According to r2SCAN+rVV10, the 180° domain wall on (10-10) in wurtzite Al0.833Ga0.167N (the zigzag inversion boundary IDB*, one random arrangement of 216 sites) (remark: not checked against measurements) has a wall energy of 274 mJ/m² and a mean barrier for the wall to move one step, held flat of 563 mJ/m².
According to RPBE, Pd at the fcc Cu Σ5 (210)[001] symmetric tilt GB (solute coverage of one atom per 0.86 nm²) (remark: the same calculation in r2SCAN missed its lab check) has a segregation energy from a substitutional site in bulk Cu (negative if bound) (most stable site) of -0.25 eV.
At the HSE06-D3(BJ)//r2SCAN+rVV10 with a ωB97M-V cluster correction level, the etch step (*O)2(*SiCl)SiCl + HCl(g) → (*O)(*SiCl)SiCl2 + *OH (HCl breaking the Si-O back bond; O inserted in two of its back bonds) on silicon (100) surface in the 2×1 reconstruction with one chlorine atom at each end of every dimer (simulation cell of 1.18 nm²) (remark: not checked against measurements) shows an adsorption energy before reaction (negative if bound) of -0.16 eV and a reaction energy (from the separated reactants to the product) of 0.36 eV.
According to ωB97X-D3(BJ), gaseous FeH2(CO)4⁺ (quartet, rearranged, cation of: tetracarbonyldihydridoiron) (remark: a ground state's spin is unsure) has a shortest Fe-H distance of 3.426 Å and a shortest Fe-C distance of 2.002 Å.
At the r²SCAN level, the Se_O defect in ZnGaInO4 in P2/m (cation-ordered structure, O site coordinated by 2 Ga + 2 Zn (mean distance 2.03 Å), total magnetic moment 0 μB for q = +2 and 1 μB for q = +1) (remark: one charge is never the lowest (negative U); one vibration describes it poorly; from an extrapolated curve; such barriers missed their lab check, and real ones can be far lower) shows a classical capture barrier from the configuration-coordinate curves (hole capture at charge +1) of 0.58 eV.
At the a collision-limit estimate on ωB97M-V//PBE0-D3(BJ) level, the gas-phase reaction Mo(NH2)5 → Mo(NH2)4 + NH2 (remark: not checked against measurements) shows a log10 of an upper bound on the high-pressure rate constant in s⁻¹ (200 °C) of -10.1, a log10 of an upper bound on the high-pressure rate constant in s⁻¹ (300 °C) of -5.5 and a log10 of an upper bound on the high-pressure rate constant in s⁻¹ (400 °C) of -2.2.
At the r²SCAN level, an O atom (bonded to 1 Ga and 3 Zn; 3.87 Å from the defect) at interstitial H (charge -1; as a hydroxyl; nearest metals Ga at 2.3 Å, Zn at 2.4 Å, Zn at 2.5 Å, Ga at 2.6 Å and In at 2.8 Å) in amorphous indium gallium zinc oxide with an atomic ratio of In:Ga:Zn = 1:1:2 (remark: such values missed their lab check; a learned potential made the glass; metals trap two of the electrons, and in HSE06 such forms are almost never as stable as charge +1; includes a lasting rearrangement of the glass) shows a quadrupole coupling C_Q of ¹⁷O of -2.56 MHz and a field-gradient asymmetry η of 0.42.
According to RPBE at r2SCAN's lattice, the N_Si defect in zinc blende Si0.5Ge0.5 (an ordered alloy, charge 0, Td symmetry, atom: the defect's N, with 4 Ge as neighbours) (remark: the cell may be too small; may depend on the cell's size and k-points) has a single-atom (Einstein) wavenumber (stiffest axis, with all other atoms held) of 360 cm-1.